With DFT-LDA, we obtain for cubic CsPbBr3 [Pm-3m] an electron band mass of 0.20 m₀.
With r²SCAN, we obtain for cubic lead zirconate [Pm-3m] (remark: doubtful) a directionally averaged hole effective mass (harmonic mean) of 1.583 m₀.
Calculations on MgCdZnO3 [P3m1] with PBE0 yield a calculated smallest valence-to-conduction band gap at the same k-point of 2.700 eV.
Calculations on In4GaAl2P7 [R3m] (at 1 GPa) with GGA-PBE yield an electron band mass of 0.11 m₀.